Simulation summary

Crystal & Functional & Remark & Result \\
\hline
amorphous Ge38Se34S28 & r2SCAN+rVV10 & a learned potential made the glass; this method failed its lab check; its conductivities tend to be low & Allen-Feldman thermal conductivity (100 K) 0.155 W/(m K); Allen-Feldman thermal conductivity (150 K) 0.169 W/(m K); Allen-Feldman thermal conductivity (200 K) 0.176 W/(m K); Allen-Feldman thermal conductivity (250 K) 0.180 W/(m K); Allen-Feldman thermal conductivity (400 K) 0.184 W/(m K); Allen-Feldman thermal conductivity (500 K) 0.185 W/(m K) \\
aluminum silicon barium oxide glass (Al$_{0.58}$Si$_{0.35}$Ba$_{0.07}$O$_{1.64}$) & r2SCAN+rVV10 & a learned potential made the glass; this method failed its lab check; its conductivities tend to be low & Allen-Feldman thermal conductivity (600 K) 1.17 W/(m K) \\
SiB$_{1.125}$C$_{9.75}$N$_{0.625}$ glass (mass density 3.133 g cm⁻³) & r2SCAN+rVV10 & a learned potential made the glass; the glass is under strong stress; this method failed its lab check; its conductivities tend to be low & Allen-Feldman thermal conductivity (100 K) 0.426 W/(m K); Allen-Feldman thermal conductivity (150 K) 0.804 W/(m K); Allen-Feldman thermal conductivity (200 K) 1.19 W/(m K); Allen-Feldman thermal conductivity (250 K) 1.54 W/(m K); Allen-Feldman thermal conductivity (400 K) 2.27 W/(m K); Allen-Feldman thermal conductivity (500 K) 2.56 W/(m K) \\
S-Ge glass (32 at.% Ge, balance S) & r2SCAN+rVV10 & a learned potential made the glass; this method failed its lab check; its conductivities tend to be low & Allen-Feldman thermal conductivity (100 K) 0.162 W/(m K); Allen-Feldman thermal conductivity (150 K) 0.184 W/(m K); Allen-Feldman thermal conductivity (200 K) 0.197 W/(m K); Allen-Feldman thermal conductivity (250 K) 0.204 W/(m K); Allen-Feldman thermal conductivity (400 K) 0.214 W/(m K); Allen-Feldman thermal conductivity (500 K) 0.217 W/(m K) \\
tantalum niobium silicon oxide glass (Ta$_{0.54}$Nb$_{0.36}$Si$_{0.1}$O$_{2.45}$) & r2SCAN+rVV10 & a learned potential made the glass; this method failed its lab check; its conductivities tend to be low & Allen-Feldman thermal conductivity (100 K) 0.348 W/(m K); Allen-Feldman thermal conductivity (150 K) 0.469 W/(m K); Allen-Feldman thermal conductivity (200 K) 0.553 W/(m K); Allen-Feldman thermal conductivity (250 K) 0.614 W/(m K); Allen-Feldman thermal conductivity (400 K) 0.720 W/(m K); Allen-Feldman thermal conductivity (500 K) 0.756 W/(m K) \\
amorphous C62Si38 at 2.567 g/cm³ & r2SCAN+rVV10 & a learned potential made the glass; this method failed its lab check; its conductivities tend to be low & Allen-Feldman thermal conductivity (100 K) 0.467 W/(m K); Allen-Feldman thermal conductivity (150 K) 0.744 W/(m K); Allen-Feldman thermal conductivity (200 K) 0.940 W/(m K); Allen-Feldman thermal conductivity (250 K) 1.07 W/(m K); Allen-Feldman thermal conductivity (400 K) 1.27 W/(m K); Allen-Feldman thermal conductivity (500 K) 1.33 W/(m K) \\
tantalum silicon oxide glass (Ta$_{0.73}$Si$_{0.27}$O$_{2.365}$) & r2SCAN+rVV10 & a learned potential made the glass; this method failed its lab check; its conductivities tend to be low & Allen-Feldman thermal conductivity (100 K) 0.323 W/(m K); Allen-Feldman thermal conductivity (150 K) 0.422 W/(m K); Allen-Feldman thermal conductivity (200 K) 0.492 W/(m K); Allen-Feldman thermal conductivity (250 K) 0.546 W/(m K); Allen-Feldman thermal conductivity (400 K) 0.645 W/(m K); Allen-Feldman thermal conductivity (500 K) 0.681 W/(m K) \\
SiC$_{0.545}$N$_{0.727}$ glass (mass density 2.489 g cm⁻³) & r2SCAN+rVV10 & a learned potential made the glass; this method failed its lab check; its conductivities tend to be low & Allen-Feldman thermal conductivity (100 K) 0.457 W/(m K); Allen-Feldman thermal conductivity (150 K) 0.718 W/(m K); Allen-Feldman thermal conductivity (200 K) 0.908 W/(m K); Allen-Feldman thermal conductivity (250 K) 1.04 W/(m K); Allen-Feldman thermal conductivity (400 K) 1.26 W/(m K); Allen-Feldman thermal conductivity (500 K) 1.32 W/(m K) \\
amorphous In56Al24Zn20 oxide & r2SCAN+rVV10 & a learned potential made the glass; this method failed its lab check; its conductivities tend to be low & Allen-Feldman thermal conductivity (100 K) 0.416 W/(m K); Allen-Feldman thermal conductivity (150 K) 0.556 W/(m K); Allen-Feldman thermal conductivity (200 K) 0.656 W/(m K); Allen-Feldman thermal conductivity (250 K) 0.725 W/(m K); Allen-Feldman thermal conductivity (400 K) 0.832 W/(m K); Allen-Feldman thermal conductivity (500 K) 0.864 W/(m K) \\
Hf$_{19.4}$La$_{13.2}$Al$_{6.2}$O$_{48.4}$N$_{12.9}$ glass & r2SCAN+rVV10 & a learned potential made the glass; this method failed its lab check; its conductivities tend to be low & Allen-Feldman thermal conductivity (600 K) 0.865 W/(m K) \\
silicon titanium aluminum oxide glass (Si$_{0.64}$Ti$_{0.25}$Al$_{0.11}$O$_{1.945}$) & r2SCAN+rVV10 & a learned potential made the glass; this method failed its lab check; its conductivities tend to be low & Allen-Feldman thermal conductivity (100 K) 0.452 W/(m K); Allen-Feldman thermal conductivity (150 K) 0.621 W/(m K); Allen-Feldman thermal conductivity (200 K) 0.737 W/(m K); Allen-Feldman thermal conductivity (250 K) 0.821 W/(m K); Allen-Feldman thermal conductivity (400 K) 0.971 W/(m K); Allen-Feldman thermal conductivity (500 K) 1.02 W/(m K) \\
tantalum aluminum hafnium oxide glass (Ta$_{0.65}$Al$_{0.27}$Hf$_{0.08}$O$_{2.19}$) & r2SCAN+rVV10 & a learned potential made the glass; this method failed its lab check; its conductivities tend to be low & Allen-Feldman thermal conductivity (600 K) 0.825 W/(m K) \\
Si$_{0.444}$N$_{0.556}$:H glass (10 at.% H, mass density 2.869 g cm⁻³) & r2SCAN+rVV10 & a learned potential made the glass; this method failed its lab check; its conductivities tend to be low & Allen-Feldman thermal conductivity (100 K) 0.489 W/(m K); Allen-Feldman thermal conductivity (150 K) 0.801 W/(m K); Allen-Feldman thermal conductivity (200 K) 1.04 W/(m K); Allen-Feldman thermal conductivity (250 K) 1.22 W/(m K); Allen-Feldman thermal conductivity (400 K) 1.54 W/(m K); Allen-Feldman thermal conductivity (500 K) 1.65 W/(m K) \\
silicon aluminum titanium zirconium oxide glass (Si$_{0.65}$Al$_{0.18}$Ti$_{0.11}$Zr$_{0.06}$O$_{1.91}$) & r2SCAN+rVV10 & a learned potential made the glass; this method failed its lab check; its conductivities tend to be low & Allen-Feldman thermal conductivity (600 K) 1.04 W/(m K) \\
Si:H glass (12.5 at.% H, mass density 2.4 g cm⁻³) & r2SCAN+rVV10 & a learned potential made the glass; this method failed its lab check; its conductivities tend to be low & Allen-Feldman thermal conductivity (100 K) 0.424 W/(m K); Allen-Feldman thermal conductivity (150 K) 0.554 W/(m K); Allen-Feldman thermal conductivity (200 K) 0.631 W/(m K); Allen-Feldman thermal conductivity (250 K) 0.678 W/(m K); Allen-Feldman thermal conductivity (400 K) 0.742 W/(m K); Allen-Feldman thermal conductivity (500 K) 0.759 W/(m K) \\
amorphous Hf90Nb10 oxide & r2SCAN+rVV10 & a learned potential made the glass; this method failed its lab check; its conductivities tend to be low & Allen-Feldman thermal conductivity (600 K) 1.04 W/(m K) \\
SiN$_{0.235}$ glass (mass density 2.289 g cm⁻³) & r2SCAN+rVV10 & a learned potential made the glass; this method failed its lab check; its conductivities tend to be low & Allen-Feldman thermal conductivity (600 K) 0.812 W/(m K) \\
hafnium zirconium lanthanum oxide glass (Hf$_{0.58}$Zr$_{0.23}$La$_{0.19}$O$_{1.905}$) & r2SCAN+rVV10 & a learned potential made the glass; this method failed its lab check; its conductivities tend to be low & Allen-Feldman thermal conductivity (100 K) 0.401 W/(m K); Allen-Feldman thermal conductivity (150 K) 0.550 W/(m K); Allen-Feldman thermal conductivity (200 K) 0.660 W/(m K); Allen-Feldman thermal conductivity (250 K) 0.738 W/(m K); Allen-Feldman thermal conductivity (400 K) 0.861 W/(m K); Allen-Feldman thermal conductivity (500 K) 0.899 W/(m K) \\
SiN$_{0.087}$ glass (mass density 2.439 g cm⁻³) & r2SCAN+rVV10 & a learned potential made the glass; this method failed its lab check; its conductivities tend to be low & Allen-Feldman thermal conductivity (600 K) 0.863 W/(m K) \\
Hf$_{21.2}$La$_{12.1}$Sc$_{8.3}$O$_{29.2}$N$_{29.2}$ glass & r2SCAN+rVV10 & a learned potential made the glass; this method failed its lab check; its conductivities tend to be low & Allen-Feldman thermal conductivity (600 K) 0.857 W/(m K) \\
Te-In-Ag glass (18 at.% In and 14 at.% Ag, balance Te) & r2SCAN+rVV10 & a learned potential made the glass; this method failed its lab check; its conductivities tend to be low & Allen-Feldman thermal conductivity (600 K) 0.147 W/(m K) \\
Se-Te-Ge glass (45 at.% Te and 6 at.% Ge, balance Se) & r2SCAN+rVV10 & a learned potential made the glass; this method failed its lab check; its conductivities tend to be low & Allen-Feldman thermal conductivity (600 K) 0.136 W/(m K) \\
amorphous Hf89Si6Ta5 oxide & r2SCAN+rVV10 & a learned potential made the glass; this method failed its lab check; its conductivities tend to be low & Allen-Feldman thermal conductivity (600 K) 0.954 W/(m K) \\
Se-As-Sb-In glass (29 at.% As, 10 at.% Sb and 9 at.% In, balance Se) & r2SCAN+rVV10 & a learned potential made the glass; this method failed its lab check; its conductivities tend to be low & Allen-Feldman thermal conductivity (600 K) 0.159 W/(m K) \\